- Pt3Bi4Te2 (P31m), I substituting for Te, 1 in 6: vdW-DF3-opt1 (remark: doubtful: it includes the strain energy of another functional's geometry) ΔE$_{sub}$ -0.07 eV
- Ti2Ni-type Hf$_2$Pt, Sc incorporated on the Hf sublattice (Sc$_{\mathrm{Hf}}$) (14-fold site), 1 out of 16: DFT-PBEsol computed occupied-unoccupied gap 0.000 eV
- Mg3YZn3 (P63/m), (0001) surface, 9.1 Å film: r2SCAN-L (remark: doubtful) near-Fermi-level density of states (DOS, window half-width ≈ 0.2 eV) 0.695 states/eV per atom
- IrZn$_2$Ge, (0001) thin film, ~8 Å thick, indexed on the ordered crystal's axes: DFT-PBEsol unit-cell edge length a 4.146 Å, mean nearest-neighbour (NN) spacing 2.492 Å, distance between the outermost atomic planes 6.434 Å
- CaLa$_2$Ir (R3m): HISS near-Fermi-level density of states (DOS, window half-width ≈ 0.4 eV) 0.753 states/eV per atom
- MgC$_2$ (P4$_2$/mnm), Re incorporated on the Mg sublattice (Re$_{\mathrm{Mg}}$), 1 out of 16: hybrid DFT (HSE06) (remark: doubtful: two programs disagree under PBEsol) largest atomic spin magnetic moment 0.563 Bohr magnetons
- ZnSeO3 (Pnma), Bi substituting for Zn, 1 in 8: BLYP net spin magnetic moment per cell 1 Bohr magnetons, largest atomic spin magnetic moment 0.362 Bohr magnetons
- Ni3AsS, (010) film, about 13 Å thick (on the ordered crystal's own axes), with Te for the outermost S: hybrid DFT (HSE06) electron work function 4.53 eV
- Tl$_2$TcF$_6$ (P$\bar{3}$m1), Cd incorporated on the Tl sublattice (Cd$_{\mathrm{Tl}}$), 1 out of 6: v2-sregTM (remark: doubtful: the average over energy may be far from the value at the Fermi level itself, and can even change the other way) near-Fermi-level density of states (DOS, window half-width ≈ 0.4 eV) 0.913 states/eV per atom
- Ba4BiSe2 (I41/amd), La substituting for Ba, 1 in 16: DFT (r2SCAN) near-Fermi-level density of states (DOS, window half-width ≈ 0.4 eV) 0.680 states/eV per atom
- Cs$_2$GeBrCl$_4$I (I4mm): PET-OMat-S (machine-learned potential) Hill shear modulus 4.23 GPa, E$_{Hill}$ 10.78 GPa, C11 17.44 GPa, C12 4.47 GPa, C13 5.26 GPa, C33 9.64 GPa
- CuAg$_3$Cd$_2$Ge$_2$Te$_8$ (C2): DFT-PBEsol mass density 6.069 g/cm^3, mean nearest-neighbour (NN) spacing 2.642 Å, unit-cell edge length a 8.886 Å, b-axis length 12.30 Å, c-axis lattice parameter 8.902 Å, conventional unit-cell parameter β 90.01 degrees
- NbCo3, (0001) film, about 14 Å thick, with Ir for the outermost Co: DFT-PBEsol mean nearest-neighbour (NN) spacing 2.478 Å, distance between the outermost atomic planes 12.53 Å
- InSb3S2Te4 (Pm): r2SCAN+D3(BJ) ΔH$_f$ -0.23 eV per atom
- Mg$_2$La$_2$Sb$_2$N (I4/mmm): DFT (r2SCAN) near-Fermi-level density of states (DOS, window half-width ≈ 0.4 eV) 0.335 states/eV per atom
- Cd4TeS2Se (Cm): LAK (remark: doubtful: it includes the strain energy of another functional's geometry) alloy formation enthalpy from the Cm parent compounds Cd$_4$S$_3$Se and Cd$_4$Te$_3$Se 25.34 meV atom⁻¹
- RbLiTe (P4/nmm), Ba substituting for Rb, 1 in 16: DFT-PBEsol ΔE$_{sub}$ 0.44 eV
- InSiO$_3$(11$\bar{2}$0) surface (P$\bar{3}$1m), thickness t = 9.5 Å: r2SCAN+D4 E$_{vac}$ − E$_{VBM}$ 7.43 eV
- Cd$_6$HgS$_4$Se$_3$ (R3m): hybrid DFT (HSE06) computed largest energy gap near the Fermi level 1.358 eV, computed occupied-unoccupied gap 1.358 eV
- CaLa$_2$HfO$_6$ (P2$_1$/c): DFT-PBEsol ΔH$_f$ -3.46 eV per atom
- Ca2LaAlN (Cmmm): DFT-PBEsol unit-cell edge length a 6.851 Å, b-axis length 6.865 Å, c-axis lattice parameter 5.024 Å, mass density 3.655 g/cm^3, mean nearest-neighbour (NN) spacing 2.642 Å, mean separation ⟨d⟩ between aluminum and its 12 closest neighbors 3.470 Å
- IrRh$_2$, (001) thin film, around 11 angstroms thick, outermost iridium swapped out for nickel: hybrid DFT (HSE06) computed VBM–CBM gap 0.00 eV
- TaMo$_2$Si$_6$(110) surface (C2/m), thickness t = 8.5 Å: DFT-PBEsol near-Fermi-level density of states (DOS, window half-width ≈ 0.2 eV) 0.445 states/eV per atom
- Sc$_2$VAsO$_8$ (I$\bar{4}$m2): PET-MAD-S 1.6 (machine-learned potential) V/N 11.7 A^3/atom
- SnZrCl$_6$ (R$\bar{3}$), Ge incorporated on the Sn sublattice (Ge$_{\mathrm{Sn}}$), 1 out of 4: DFT-PBEsol computed largest energy gap near the Fermi level 2.203 eV, computed occupied-unoccupied gap 2.203 eV
- Ag$_2$Zn$_5$Al (I4/mmm): r2SCAN+SOC near-Fermi-level density of states (DOS, window half-width ≈ 0.4 eV) 0.276 states/eV per atom
- InGa3As4 (Pmm2), neutral As-on-Ga antisite (site 1 of 2), 32-atom cell, from the pure elements: PET-OMat-S (machine-learned potential) defect formation enthalpy ΔH$_f$ 1.74 eV
- ordered In$_{0.125}$Al$_{0.875}$P$_{0.125}$As$_{0.875}$ (Cm), neutral P on the As site (P$_{\mathrm{As}}$) (site 4 of 5), 32-atom supercell: DFT (r2SCAN) computed largest energy gap near the Fermi level 1.678 eV, computed occupied-unoccupied gap 1.678 eV
- BaPt2GeBi (P21/m), (100) surface, 14.3 Å film: r2SCAN+SOC near-Fermi-level density of states (DOS, window half-width ≈ 0.2 eV) 0.473 states/eV per atom
- ordered CdSn$_{0.5}$Ge$_{0.5}$PAs (C2): DFT-PBEsol V/N 24.9 A^3/atom
- Ca$_2$Cu$_2$Si (C2/c): DFT (r2SCAN) unit-cell edge length a 9.235 Å, b-axis length 5.512 Å, c-axis lattice parameter 7.840 Å, mass density 4.006 g/cm^3, mean nearest-neighbour (NN) spacing 2.655 Å, conventional unit-cell parameter β 102.1 degrees
- MgCd$_2$S$_3$(010) surface (Immm), thickness t = 10.7 Å: DFT-PBEsol specific surface energy 0.41 J/m2